Calculated properties

[PBEsol on HSE06 geometries] alpha-quartz SiO₂, complex formed by substitutional Al on the Si site and substitutional S on the O site, charge 0, spin 1/2, about C1 symmetry, nucleus: S with 1 Si at 2.12 Å and 1 Al at 2.33 Å, part of the defect and with the most spin (remark: the isotropic part lacks core polarization): isotropic ³³S hyperfine coupling a = 18.7 MHz, axial ³³S hyperfine coupling b (A∥ = a + 2b) = 73.4 MHz
[PBEsol on HSE06 geometries] wurtzite ZnO (#186), complex formed by substitutional Cu on the Zn site and substitutional S on the O site, charge +2, spin 1/2, about C1 symmetry, nucleus: S with 1 O at 1.65 Å, 1 Cu at 2.18 Å and 2 Zn at 2.38 to 2.41 Å, part of the defect, 2.18 Å from the atom with the most spin (remark: the isotropic part lacks core polarization): isotropic ³³S hyperfine coupling a = 31.4 MHz, axial ³³S hyperfine coupling b (A∥ = a + 2b) = 25.4 MHz
[PBEsol on HSE06 geometries] monoclinic HfO₂ (#14), complex formed by substitutional S on the O site and substitutional Zr on the Hf site, charge -1, spin 1/2, on the O site with 3 Hf at a mean 2.08 Å, about C1 symmetry, nucleus: S with 3 Hf at 2.37 to 3.06 Å, 1 Zr at 2.40 Å and 2 O at 2.68 to 2.70 Å, part of the defect, 2.4 Å from the atom with the most spin (remark: the isotropic part lacks core polarization): isotropic ³³S hyperfine coupling a = -3.62 MHz, axial ³³S hyperfine coupling b (A∥ = a + 2b) = 0.48 MHz
[DD-PBE0 on HSE06 geometries] 4H-SiC, complex formed by substitutional O on the C site and substitutional S on the C site, 4H polytype, charge +1, spin 1/2, on the hexagonal site of C and the hexagonal site of C, about C1 symmetry, nucleus: S with 4 Si at 2.15 to 2.48 Å, part of the defect, 3.61 Å from the atom with the most spin (remark: probably depends on the cell's size; sensitive to the k-mesh; the isotropic part lacks core polarization): isotropic ³³S hyperfine coupling a = 3.08 MHz, axial ³³S hyperfine coupling b (A∥ = a + 2b) = 1.39 MHz
[PBEsol on HSE06 geometries] ordered Hf₀.₅Zr₀.₅O₂ (#7), substitutional S on the O site, polar orthorhombic phase, Hf and Zr in alternate (001) planes, charge -1, spin 1/2, on the O site with 1 Hf and 2 Zr at a mean 2.11 Å, about C1 symmetry, nucleus: S with 2 Zr at 2.37 to 2.41 Å, 2 Hf at 2.47 to 3.00 Å and 2 O at 2.62 to 2.72 Å, part of the defect, 2.37 Å from the atom with the most spin (remark: the isotropic part lacks core polarization): isotropic ³³S hyperfine coupling a = -2.35 MHz, axial ³³S hyperfine coupling b (A∥ = a + 2b) = -0.20 MHz